Calculated properties

Cu-Al compound Cu₂Al₃ (space group P3̄m1) by r2SCAN, from the Fermi surface => ⟨ħω_p⟩ 6.22 eV
FeCoSi (space group P-3m1) by r2SCAN, from the Fermi surface => ⟨ħω_p⟩ 4.72 eV
Mn-Al compound Mn₂Al₁₃ (space group P1̄) by r2SCAN, from the Fermi surface => ⟨ħω_p⟩ 3.25 eV
Co2Ni4Cu (space group R-3m) by r2SCAN, from the Fermi surface => ⟨ħω_p⟩ 6.91 eV
Rh-Cu compound Rh₄Cu (space group R3̄m) by r2SCAN, from the Fermi surface => ⟨ħω_p⟩ 7.35 eV
Ir-Cu compound Ir₃Cu (space group R3̄m) by r2SCAN, from the Fermi surface => ⟨ħω_p⟩ 7.61 eV
U-Co-Ga compound UCoGa (space group P6̄2m) by r2SCAN, from the Fermi surface => ⟨ħω_p⟩ 2.55 eV
Ca-Ni-Al compound CaNi₂Al (space group P6₃/mmc) by r2SCAN, from the Fermi surface => ⟨ħω_p⟩ 5.49 eV
PuNi3-type YIr₃ by r2SCAN, from the Fermi surface => ⟨ħω_p⟩ 3.12 eV
Ca2Rh12Sn7 (space group P-6) by r2SCAN, from the Fermi surface => ⟨ħω_p⟩ 1.78 eV
Mn₂Co₃Si (manganese cobalt silicide) (space group P3̄m1) by r2SCAN, from the Fermi surface => ⟨ħω_p⟩ 3.58 eV
BaCo₂Si₂ (barium cobalt silicide) (space group I4/mmm) by r2SCAN, from the Fermi surface => ⟨ħω_p⟩ 3.02 eV